First-principles data

crystal & case & method & remark & result \\
\hline
InGaZnO4 (amorphous) & hydroxyl's O at interstitial H (charge +1) & HSE06 on r²SCAN geometries & such values missed their lab check; a learned potential made the glass; some sites aren't minima in HSE06; some sites include a lasting rearrangement of the glass & ¹⁷O NQCC magnitude abs(C_Q), averaged over the 4 sites where it is bonded to 2 In 6.78 MHz; 7-site mean of the magnitude of C_Q = eQV_zz/h for O-17 bound to 2 In and 1 Ga 5.35 MHz; 9-site mean of the magnitude of C_Q = eQV_zz/h for O-17 bound to 1 In and 1 Ga 6.02 MHz \\
amorphous multicomponent oxide with In, Ga and Zn cations in a mole ratio of 1:2:1 & hydroxyl's O at interstitial H (charge +1) & r2SCAN meta-GGA & such values missed their lab check; a learned potential made the glass; some sites include a lasting rearrangement of the glass & 3-site mean of the magnitude of C_Q = eQV_zz/h for O-17 bound to 2 In and 1 Zn 5.95 MHz; 5-site mean of the magnitude of C_Q = eQV_zz/h for O-17 bound to 1 In and 1 Ga 5.81 MHz; size of the quadrupole coupling C_Q of ¹⁷O, mean over the 3 sites where it's bonded to 1 In, 1 Ga and 1 Zn 5.26 MHz \\
amorphous In-Zn oxide (In:Zn = 1:3) & hydroxyl's O at interstitial H (charge +1) & HSE06 on r²SCAN geometries & such values missed their lab check; a learned potential made the glass; some sites include a lasting rearrangement of the glass & average absolute ¹⁷O quadrupole coupling constant C_Q for 31 sites 4.70 MHz; minimum magnitude of the ¹⁷O quadrupolar coupling constant C_Q over 31 sites 2.17 MHz; upper end of the range of ¹⁷O C_Q magnitudes across 31 sites 6.65 MHz; standard deviation (1σ) of the magnitude of the ¹⁷O quadrupolar coupling constant C_Q over 31 sites 1.13 MHz; 6-site mean of the magnitude of C_Q = eQV_zz/h for O-17 bound to 2 In and 1 Zn 4.13 MHz; 4-site mean of the magnitude of C_Q = eQV_zz/h for O-17 bound to 1 In and 1 Zn 4.68 MHz \\
amorphous oxide of Ga and Zn in the atomic ratio 2:1 & O atom (of those within 4 Å) whose 1s level changes most at an O vacancy holding one H (charge -1; with two electrons trapped on metals) & r2SCAN meta-GGA & such values missed their lab check; a learned potential made the glass; some sites may ionize in a larger cell; some sites include a lasting rearrangement of the glass & average absolute ¹⁷O quadrupole coupling constant C_Q for 26 sites 4.85 MHz; minimum magnitude of the ¹⁷O quadrupolar coupling constant C_Q over 26 sites 2.28 MHz; upper end of the range of ¹⁷O C_Q magnitudes across 26 sites 6.11 MHz; standard deviation (1σ) of the magnitude of the ¹⁷O quadrupolar coupling constant C_Q over 26 sites 1.00 MHz; 11-site mean of the magnitude of C_Q = eQV_zz/h for O-17 bound to 2 Ga and 1 Zn 5.21 MHz; 3-site mean of the magnitude of C_Q = eQV_zz/h for O-17 bound to 2 Ga and 2 Zn 3.22 MHz \\
amorphous multicomponent oxide with In, Ga and Zn cations in a mole ratio of 5:1:6 & hydroxyl's O at interstitial H (charge +1) & HSE06 on r²SCAN geometries & such values missed their lab check; a learned potential made the glass; some sites aren't minima in HSE06; some sites include a lasting rearrangement of the glass & 8-site mean of the magnitude of C_Q = eQV_zz/h for O-17 bound to 1 In and 2 Zn 4.95 MHz \\
amorphous multicomponent oxide with In, Ga and Zn cations in a mole ratio of 3:1:2 & O atom (of those within 4 Å) whose 1s level changes most at an O vacancy holding one H (charge +1) & r2SCAN meta-GGA & such values missed their lab check; a learned potential made the glass; some sites aren't minima in HSE06; some sites include a lasting rearrangement of the glass & average absolute ¹⁷O quadrupole coupling constant C_Q for 21 sites 3.94 MHz; minimum magnitude of the ¹⁷O quadrupolar coupling constant C_Q over 21 sites 1.23 MHz; upper end of the range of ¹⁷O C_Q magnitudes across 21 sites 5.61 MHz; standard deviation (1σ) of the magnitude of the ¹⁷O quadrupolar coupling constant C_Q over 21 sites 1.11 MHz \\
amorphous multicomponent oxide with In, Ga and Zn cations in a mole ratio of 1:3:6 & hydroxyl's O at an O vacancy holding two H (charge +2) & r2SCAN meta-GGA & such values missed their lab check; a learned potential made the glass; some sites aren't minima in HSE06; some sites include a lasting rearrangement of the glass & average absolute ¹⁷O quadrupole coupling constant C_Q for 8 sites 5.50 MHz; minimum magnitude of the ¹⁷O quadrupolar coupling constant C_Q over 8 sites 4.34 MHz; upper end of the range of ¹⁷O C_Q magnitudes across 8 sites 7.38 MHz; standard deviation (1σ) of the magnitude of the ¹⁷O quadrupolar coupling constant C_Q over 8 sites 1.13 MHz \\
amorphous oxide of In and Zn in the atomic ratio 1:5 & hydroxyl's O at interstitial H (charge +1) & LAK on r²SCAN geometries & such values missed their lab check; a learned potential made the glass; some sites include a lasting rearrangement of the glass & average absolute ¹⁷O quadrupole coupling constant C_Q for 27 sites 5.11 MHz; minimum magnitude of the ¹⁷O quadrupolar coupling constant C_Q over 27 sites 2.94 MHz; upper end of the range of ¹⁷O C_Q magnitudes across 27 sites 7.59 MHz; standard deviation (1σ) of the magnitude of the ¹⁷O quadrupolar coupling constant C_Q over 27 sites 1.38 MHz; 6-site mean of the magnitude of C_Q = eQV_zz/h for O-17 bound to 1 In and 2 Zn 4.78 MHz; ¹⁷O NQCC magnitude abs(C_Q), averaged over the 19 sites where it is bonded to 3 Zn 5.24 MHz \\
amorphous In-Ga-Zn oxide (In:Ga:Zn = 4:2:3) & O atom (of those within 4 Å) whose 1s level changes most at an O vacancy holding two H (charge 0) & r2SCAN meta-GGA & such values missed their lab check; a learned potential made the glass & average absolute ¹⁷O quadrupole coupling constant C_Q for 6 sites 3.66 MHz; minimum magnitude of the ¹⁷O quadrupolar coupling constant C_Q over 6 sites 1.60 MHz; upper end of the range of ¹⁷O C_Q magnitudes across 6 sites 5.58 MHz; standard deviation (1σ) of the magnitude of the ¹⁷O quadrupolar coupling constant C_Q over 6 sites 1.85 MHz \\
amorphous multicomponent oxide with In, Ga and Zn cations in a mole ratio of 2:1:2 & hydroxyl's O at an O vacancy holding two H (charge +2) & r2SCAN meta-GGA & such values missed their lab check; a learned potential made the glass; some sites aren't minima in HSE06; some sites include a lasting rearrangement of the glass & average absolute ¹⁷O quadrupole coupling constant C_Q for 7 sites 5.02 MHz; minimum magnitude of the ¹⁷O quadrupolar coupling constant C_Q over 7 sites 3.42 MHz; upper end of the range of ¹⁷O C_Q magnitudes across 7 sites 6.44 MHz; standard deviation (1σ) of the magnitude of the ¹⁷O quadrupolar coupling constant C_Q over 7 sites 1.08 MHz \\
amorphous oxide of In and Ga in the atomic ratio 1:2 & hydroxyl's O at interstitial H (charge +1) & r2SCAN meta-GGA & such values missed their lab check; a learned potential made the glass; some sites aren't minima in HSE06; some sites include a lasting rearrangement of the glass & average absolute ¹⁷O quadrupole coupling constant C_Q for 32 sites 5.70 MHz; minimum magnitude of the ¹⁷O quadrupolar coupling constant C_Q over 32 sites 2.96 MHz; upper end of the range of ¹⁷O C_Q magnitudes across 32 sites 8.26 MHz; standard deviation (1σ) of the magnitude of the ¹⁷O quadrupolar coupling constant C_Q over 32 sites 1.28 MHz; ¹⁷O NQCC magnitude abs(C_Q), averaged over the 7 sites where it is bonded to 2 Ga 6.46 MHz; 7-site mean of the magnitude of C_Q = eQV_zz/h for O-17 bound to 2 In and 1 Ga 4.32 MHz \\